Computed values

compound	symmetry	functional	result
monoclinic Zn₃W₂Y₄C₃	C2/c, no. 15	r2SCAN	mean Bader basin volume (Y) 15.3 Å³; mean Bader basin volume (W) 17.4 Å³; mean Bader basin volume (Zn) 22.8 Å³; mean Bader basin volume (C) 14.4 Å³
BaGa4O7	P63/m	r2SCAN	electron density of states mass 0.32 m_e; effective density of conduction states at 300 K 4.5e+18 per cm³; distance to the next conduction band 0.97 eV; hole mass 2.6 m_e; hole density of states mass 9.7 m_e; effective density of valence states at 300 K 7.6e+20 per cm³